DFT results

formula; case; method; remark; thermochemical reaction threshold ΔE(0 K) [eV]
dissociative electron ionisation of an isolated MoCl(NH2) molecule into MoCl⁺, neutral NH2 and 2 outgoing electrons; -; ωB97M-V//ωB97X-D3(BJ); not checked against measurements; 11.35
gas-phase dissociative electron attachment e⁻ + InH(OMe) → InH⁻ + OCH3; -; PBE0-D3(BJ)//ωB97X-D3(BJ); not checked against measurements; 1.36
electron-attachment-induced cleavage of vapor-phase AgCl(C2H4) into neutral Ag(C2H4) and the atomic chlorine anion; -; CCSD(T)//ωB97X-D3(BJ); not checked against measurements; 0.69
the gas-phase ion-pair formation e⁻ + SnH2(OMe2) → SnH(OMe2)⁺ + H⁻ + e⁻; -; r2SCAN-D4//ωB97X-D3(BJ); not checked against measurements; 8.09
electron-impact fragmentation of WF2(NH2) gas into the positive ion WF2⁺ and the negative ion NH2⁻; -; r2SCAN-D4//ωB97X-D3(BJ); "not checked against measurements; a ground state's spin is unsure"; 11.73
gas-phase dissociative ionization e⁻ + SnMe(NMe2)3 → Sn(NMe2)3⁺ + CH3 + 2 e⁻; -; ωB97M-V//ωB97X-D3(BJ); not checked against measurements; 9.00
electron-attachment-induced fragmentation of vapor-phase InHBr2 into InHBr⁻ and neutral Br; -; r2SCAN-D4//ωB97X-D3(BJ); not checked against measurements; 1.24
gas-phase dissociative electron attachment e⁻ + n-C3F7OCF=CF2 → CF2OCFCF2⁻ + C2F5; parent molecule: perfluoro(propyl vinyl ether); B2GP-PLYP-D3(BJ)//ωB97X-D3(BJ); not checked against measurements; 1.65
gas-phase dissociative ionization e⁻ + n-C5H12 → CH3CHCH2CH2CH3 + H⁺ + 2 e⁻; parent molecule: pentane; PBE0-D3(BJ)//ωB97X-D3(BJ); -; 17.63
the gas-phase dissociative electron attachment e⁻ + P(OH)3 → P(OH)2⁻ (as loosely held pieces) + OH; -; ωB97M-V//ωB97X-D3(BJ); "not checked against measurements; a ground state's spin is unsure"; 4.01
gas-phase dissociative electron attachment e⁻ + GaMe2(NC4H8) → GaMe2⁻ + NC4H8; ligand: pyrrolidino; ωB97M-V//ωB97X-D3(BJ); not checked against measurements; 2.37
formation of a rearranged CF3CFCF2CF2CF3⁺ ion via e⁻ + C5F12 → CF3CFCF2CF2CF3⁺ + F + 2e⁻ in the gas phase; parent molecule: perfluoropentane; B2GP-PLYP-D3(BJ)//ωB97X-D3(BJ); this method's mean absolute error is over its lab check's limit; 14.09